First-principles data

## W(110), with half a layer of O in threefold hollows (2×1), Ru atom (in O2Ru; bonded to 2 O, and to 3 W of the surface) of reacted RuO4 (split into O2Ru (on W) and 2 × O (on W)), coverage 0.88 per nm²
r2SCAN+rVV10 results
remark: other products may be lower
distance from Ru to its nearest bonded O neighbour: 1.96 Å
longest Ru–O bond: 2.12 Å
shortest Ru(adsorbate)–W(surface) bond length: 2.36 Å
max. Ru-W bond length (adsorbate-substrate): 2.59 Å
height h above the top non-H atom of the adsorbate-free slab: 0.6 Å

## clean Si(001)-2×1, band of the bend of SiH bonded to three Si (2 modes per cell) at the reacting site after the step Ge2H6(g) → Ge2H5* + H* (at neighbouring atoms of two dimers in one row (bare Si and bare Si)), 2.4 nm² cell
PBEsol results
remark: not checked against measurements; the product may have lower forms
infrared intensity per cell for polarization perpendicular to the surface: 0.3 km/mol

## CHCC* → CCC* + H* on the Si-terminated Mo5Si3(110) surface
r2SCAN+rVV10//rev-vdW-DF2 results
remark: not checked against measurements
ΔE_rxn (species adsorbed separately): -0.18 eV

## rock-salt MgO with 8 Zn for Mg in 16 formula units, one quasi-random cell, stress-free, space group P1, pseudocubic axes a ≤ b ≤ c
PBEsol results
remark: not checked against measurements
lattice constant a: 4.238 Å
lattice parameter b: 4.240 Å
c-axis lattice constant: 4.240 Å
V/f.u.: 19.05 Å³
maximum deviation of the cell angles from 90°: 0.1 deg